Simulation summary

WRuN [P4/nmm], (100) surface, 7.1 Å film / r2SCAN / work function φ: 4.59 eV
Ta2NiSe5, sheet / PBEsol / work function φ: 5.02 eV
(10-10) Sc2VN3 surface [P-3m1], 10.5 Å thick film / LDA / work function φ: 3.16 eV
(11-20) WMoN2 surface [P3m1], 7.3 Å thick film / PBE / work function φ: 4.17 eV
(11-20) PdFe surface [R-3m], 9.5 Å thick film / PBEsol / work function φ: 4.24 eV
(10-10) TiMoC2 surface [R-3m], 4.4 Å thick film / PW91 / work function φ: 4.37 eV
ZrW2TiC4 [C2/m], (010) surface, 7.8 Å film / PBE / work function φ: 3.85 eV
SrSnP, (100) film, about 9 Å thick (on the ordered crystal's own axes), with Ga for the outermost Sn / PBE+SOC / work function φ: 2.77 eV
(11-20) WC-type TaN surface, 4.4 Å thick film / PBEsol / work function φ: 4.21 eV; vs measured: TaN (phase not stated): work function 4.3 eV (film, approximate, gate metal)
(010) TiHf2NbC4 surface [C2/m], 4.8 Å thick film / r2SCAN / work function φ: 3.74 eV
(100) CoNi2Si6 surface [Immm], 7.6 Å thick film / r2SCAN+rVV10 / work function φ: 5.04 eV
MoC, film with its surfaces parallel to the (10-10) planes, roughly 8 Å in thickness, outermost C sites occupied by As / PBEsol / work function φ: 4.98 eV